Calculated properties

- CeBaO3 (Pnma, No. 62), treated as non-magnetic: r2SCAN crystal density 6.30 g cm⁻³, cohesive energy 6.33 eV atom⁻¹ [experimental value: CeBaO3 (perovskite type, Pnma): density = 6.355 g/cm³ (X-ray cell volume)]
- CoTcSrSi2 (P4/nmm, No. 129): r2SCAN crystal density 5.66 g cm⁻³, cohesive energy 4.84 eV atom⁻¹, N(EF) 0.562 per eV per atom
- CsCoSe2O8 (P-3, No. 147): r2SCAN+U crystal density 4.03 g cm⁻³, energy relative to competing phases 8 meV atom⁻¹
- Li2SiAs2 (Ibam): r2SCAN crystal density 3.18 g cm⁻³, energy relative to competing phases 5 meV atom⁻¹, cohesive energy 3.21 eV atom⁻¹
- NbTa2B4S2 (P3m1, No. 156): r2SCAN+rVV10 crystal density 8.44 g cm⁻³, cohesive energy 7.03 eV atom⁻¹, N(EF) 0.20 per eV per atom
- GaCo2Tb6 (Immm, No. 71): r2SCAN crystal density 8.59 g cm⁻³, energy relative to competing phases 16 meV atom⁻¹, N(EF) 0.62 per eV per atom
- MgS (F-43m): r2SCAN crystal density 2.07 g cm⁻³, energy relative to competing phases 29 meV atom⁻¹, cohesive energy 3.97 eV atom⁻¹ [experimental value: MgS (Fm-3m): density = 2.68 g/cm³ (pycnometry), cohesive energy = 739 kJ/mol (heats of formation)]
- TaCu3Se4 (P-43m, No. 215): vdW-DF-cx crystal density 6.48 g cm⁻³, energy relative to competing phases -50 meV atom⁻¹